Computed values

[rev-vdW-DF2] GeF₂ (germanium(II) fluoride) (space group #19), uniaxially strained by +1.5% along [001]: maximum first-shell bond length around fluorine = 1.921 Å, average transverse strain = -0.309 %
[PBEsol] ordered Cd₀.₅Zn₀.₅F₂ (space group #65), uniaxially strained by -1% along [100]: maximum first-shell bond length around fluorine = 2.229 Å, average transverse strain = 0.300 %
[PBEsol] ferruccite (NaBF4) (space group Cmcm): maximum first-shell bond length around fluorine = 1.406 Å
[PBEsol] MnNF (space group #31): maximum first-shell bond length around fluorine = 2.183 Å
[r2SCAN+D3(BJ)] PHF₂ (space group #19): maximum first-shell bond length around fluorine = 1.612 Å
[PBE] Cd3F2Br2Cl2 (space group Fmmm), -1% uniaxial strain along [001]: maximum first-shell bond length around fluorine = 2.157 Å, average transverse strain = 0.266 %